Compound, Space group, Functional, Remark, Energy of mixing from Ag3AsO4 and Ag3SbO4 in the P-43n structure [meV/atom]
Ag6SbAsO8, P23, DFT-PBEsol, doubtful: the cell and its end members may not have kept one structure, 4.899